r2SCAN+rVV10 gives a freestanding AlN thin film with (11-20) orientation and 10 cation layers derived from the wurtzite structure (P63mc) (double-sided H2O adsorption, 3 per side per 27 Å² cell) (remark: not checked against measurements; sensitive to the arrangement of H; the k-mesh can miss a band edge) an Eea relative to the bulk conduction-band edge (mean of both sides) of 1.29 eV.
transition-state theory on ωB97M-V//r2SCAN+rVV10 gives the reaction Hf(NEtMe)4 → HfC12H32N4(H)* (in which the surface's O-H bond parts, with what it took from the surface in brackets; Hf(NEtMe)4 = tetrakis(ethylmethylamido)hafnium) at a full inhibitor layer of trimethoxy(propyl)silane (bound by Si(nPr)(OMe)3 + H* → SiC5H13O2* + CH4O; 2.5 per nm²) on amorphous HfO2 film surface with an areal OH density of 6.7/nm² (in-plane cell area 1.19 nm², pressure of the gas 10 Pa) (remark: not checked against measurements; an unconfirmed saddle; one patch of a glass that a learned potential made; with estimated vibrations) an activation energy of the reaction from the adsorbed state, from the local Arrhenius slope at 250 °C of 1.84 eV, a base-10 logarithm of the unimolecular rate constant from the adsorbed state in s⁻¹ at 250 °C of -8.3 and a base-10 logarithm of the per-site forward rate in s⁻¹ at 250 °C, assuming no reverse reaction of -17.6.
transition-state theory on optB88-vdW//r2SCAN+rVV10 predicts that the reaction [C6H4N3]* + MoCl5 → Cl* + [C6H4N3]MoCl4* at a full inhibitor layer of benzotriazole (bound by benzotriazole → C6H4N3* + ½ H2; 5.0 per nm²) on pristine (100) surface of TiN (in-plane cell area 1.78 nm², pressure of the gas 10 Pa) (remark: not checked against measurements; a structure isn't fully relaxed; from a constrained structure, not a true saddle; its electronic state is in doubt; the adsorbed precursor is ionized, so this holds only at about one per cell; with estimated vibrations) has a base-10 logarithm of the unimolecular rate constant from the adsorbed state in s⁻¹ at 400 °C of -39.0.
CCSD(T)//ωB97X-D3(BJ) gives the process PbBr(g) + e⁻ → Pb(g) + Br⁺(g) + 2e⁻ (remark: not checked against measurements; an atom's spin-orbit lowering may be too small) a thermochemical threshold at 0 K of 14.44 eV.
PBEsol gives In2AgNa3 (Fd-3m) (r2SCAN lattice parameters and atomic positions) an average Fermi velocity of 4.03 ×10⁵ m/s.
transition-state theory with Eckart tunneling on ωB97M-V//ωB97X-D3(BJ) gives the gas-phase reaction CoCp(CO)2 + Si(OH)(NH2)3 → Co(OSi(NH2)3)(CO)2 + CpH (second reactant: a molecular model of a silanol on nitride; surface modeled: silicon nitride) (remark: not checked against measurements; another of the model's groups binds in the highest saddle, which may lie too low; needs a change of spin, so may be far slower) a log10 of the fraction of collisions that react via the triplet pathway at 100 °C in the high-pressure limit of -15.8, a log10 of the fraction of collisions that react via the triplet pathway at 200 °C in the high-pressure limit of -13.7, a log10 of the fraction of collisions that react via the triplet pathway at 300 °C in the high-pressure limit of -12.3 and a log10 of the fraction of collisions that react via the triplet pathway at 400 °C in the high-pressure limit of -11.3.
HSE06 predicts that an O atom (bonded to 2 Si at 1.64 Å with an angle of 131°; 0.6 Å into the amorphous Si2N2O from the interface) in a stack of Si2N2O/Si(001) stack (remark: one small model of the interface) has a ground-state O partial charge from intrinsic atomic orbitals of -0.89 e.
r2SCAN on HSE06 geometries predicts that a B interstitial defect in 4H-silicon carbide (4H polytype, charge 0, spin 1/2, about Cs symmetry, nucleus: C with 4 Si at 1.86 to 1.89 Å, 2.81 Å from the atom with the most spin, mean of 2 alike) (remark: this charge is never the stable one; in a test radical the isotropic part was over 25% off the all-electron value) has an isotropic ¹³C hyperfine coupling constant of 18.4 MHz and a b(¹³C) (where A∥ = a + 2b) of 1.71 MHz.
scalar-relativistic Hartree-Fock gives a two-atom system of uncharged Mn and Hf in free space (for the lowest-energy unrestricted determinant found) (remark: unlike r2SCAN's) a N↑ − N↓ at 1.8 Å separation of 3.
ωB97M-V/SMD//B3LYP-D4 gives the breaking of the Si-N bond by HF2⁻(aq) in SiN_x modeled as the cluster SiF3-N(SiH3)2 (3 additional explicit water molecules, 1 M etchant, associative mechanism) (remark: this method missed its lab check; ωB97M-V's Si-N barriers are far below those from measured etch rates) an overall free-energy barrier ΔG‡ (25 °C, largest climb from the reactants or any earlier minimum) of 26.9 kJ/mol and a log10 of the reaction rate per bond in 1/s from the Eyring equation at 25 °C with 1 M etchant of 8.1.
r2SCAN molecular dynamics gives a recoiling As atom in GaAs (F-43m) (bonded to 4 Ga, 144-atom cell at 0 K, kicked along [0.75 0.4 1], 54° from pointing at a bonded neighbour, on a line that passes 1.3 Å from the As atom 3.8 Å ahead, one trajectory after a recoil of 14.3 eV) a PKA kinetic energy at t = 679.82 fs of 0.08 eV.
transition-state theory on rev-vdW-DF2//r2SCAN+rVV10 predicts that MoO2Cl2 adsorbed on a full inhibitor layer of 3-hexyne (bound by hexyne → C6H9* + ½ H2; 3.2 per nm²) on clean (0001) facet of Ru (1.57 nm² periodic slab model) (remark: not checked against measurements; with estimated vibrations) has a log10 of the first-order rate constant for molecular desorption in s⁻¹ at 250 °C of 12.4.